VNi in P4/nmm, no. 129, neutral missing Ni atom, supercell size: 32 atoms, chemical potential limit: Ni-rich / r2SCAN / formation energy: 1.84 eV
In3Al3P5Sb in Cm, neutral Li interstitial, 36-atom cell, from the pure elements / PBEsol (remark: doubtful) / formation energy: 0.06 eV
YTaCo4B4 in P4/mmm, no. 123, neutral missing B atom (4-fold site), 40-atom supercell, referenced to the pure elements / PBEsol / formation energy: 2.46 eV
TiTaNi2Si2 in Amm2, no. 38, neutral missing Si atom (14-fold site), 24-atom supercell, referenced to the pure elements / rev-vdW-DF2 (remark: doubtful: it includes the strain energy of another functional's geometry) / formation energy: 1.97 eV
NbRhPtPd in I-4m2, no. 119, neutral missing Rh atom, 32-atom supercell, referenced to the pure elements / HSE06 (remark: doubtful: it includes the strain energy of another functional's geometry) / formation energy: 2.37 eV
In3AlP2Sb2 in Fmm2, no. 42, neutral antisite In on the Al sublattice, 32-atom supercell, referenced to the pure elements / r2SCAN / formation energy: 0.43 eV
Ca2PtAl3 in R-3m, neutral C interstitial, 24-atom cell, from the pure elements / r2SCAN+SOC / formation energy: 2.20 eV
Cr5B2Ge in I4/mcm, no. 140, neutral interstitial C, 32-atom supercell, referenced to the pure elements / r2SCAN / formation energy: 1.74 eV